With r2SCAN, we obtain for La2Y4Li5Ag [I4/mmm] a heat of formation of 0.0 eV/atom. With MACE-MPA-0 (machine-learned potential), we obtain for Sc2Rh4Au2B [I4/mmm] a frequency of the lowest Γ-point optical mode (negative values denote imaginary frequencies) of 58.51 cm^-1. With OFR2, we obtain for YCuZnAl2 [I4mm] a density of states within about 0.2 eV of the Fermi energy of 0.368 states/eV per atom. With HSE06, we obtain for RhTeBr [P3m1] a computed smallest direct gap of 1.981 eV.